Simulation summary

- Ta6GaSb (Pm-3): mBEEF calculated band gap 0.00 eV
- orthorhombic intermetallic MoPt3 (Pmmn, #59), (100) plane strained biaxially by -1.6%: MEAM (force field) softest optical mode frequency at q = 0 (negative if unstable) 56.31 cm-1